Within r²SCAN with HSE06 band edges, a HfNi2Ga/Si (111) Schottky junction (remark: this method failed its lab check) is found to have an electron barrier of 0.76 eV and a hole barrier of 0.35 eV. Within r²SCAN with HSE06 band edges, crystalline Zr3TiC4 on an a-HfSiO4 substrate, interfacial oxygen 4.5 nm⁻² (remark: a learned potential made the glass; doubtful) is found to have a hole barrier of 4.787 eV. a GaAs/Al0.6875Ga0.3125As0.8125Sb0.1875 heterostructure grown on GaAs(001) was studied in HSE06+SOC, where its electron barrier from the first layer into the second equals 0.159 eV, its hole barrier from the first layer into the second equals 0.054 eV, its calculated first layer's gap equals 1.304 eV and its calculated second layer's gap equals 1.517 eV. an InGaP2 (001) [zincblende (100)]/ZnGeAs2 (100) junction, fit 3 was studied in r²SCAN+rVV10, where its shortest distance across equals 2.32 Å. a LaSb (100) contact to Ag2ZnSiS4 (010) was studied in r²SCAN+rVV10 with HSE06 band edges (remark: this method failed a lab check: a barrier's change between two metals on one substrate), where its electron barrier equals 0.88 eV and its hole barrier equals 2.10 eV. a-Si0.8La0.2O1.16N0.5 on top of GaN was studied in r²SCAN with hybrid band edges (remark: a learned potential made the glass), where its hole barrier equals 0.285 eV. Within r²SCAN+rVV10, CuPd(110) on Ta-ended TaN(0001) (tungsten carbide structure) is found to have a work of separation of 5.04 J/m², a work of adhesion (at most twice the metal's surface energy) of 3.90 J/m², a contact angle of 0 degrees and a spacing of 2.24 Å. a SrNb2O6 (010)/PrAlO3 (10-14) junction was studied in r²SCAN+rVV10 with HSE06 band edges (remark: 4f levels left out), where its valence offset (film less substrate) equals -0.69 eV and its conduction offset (film less substrate) equals -1.63 eV. Within r²SCAN+rVV10, a cubic HfO2 (111)/WS2 (0001) junction is found to have a work of separation of 0.37 J/m², a shortest distance across of 3.04 Å and an interface dipole of 0.08 eV. Within r²SCAN+rVV10, an ε-GaSe (0001)/ZrS2 (0001) junction is found to have a work of separation of 0.29 J/m², a shortest distance across of 3.67 Å and an interface dipole of -0.10 eV. the CuZn (110)/ScB2 (10−11) (aluminium diboride structure) interface was studied in r²SCAN+rVV10, where its work of separation equals 2.82 J/m², its work of adhesion (at most twice the metal's surface energy) equals 2.82 J/m², its contact angle equals 42 degrees and its spacing equals 1.83 Å. Within DFT (r2SCAN), amorphous Ga0.5Si0.5O1.5N0.17 on Si (remark: a learned potential made the glass; this method failed its lab check) is found to have an insulator density of 3.264 g/cm³ and an insulator's optical permittivity of 2.624.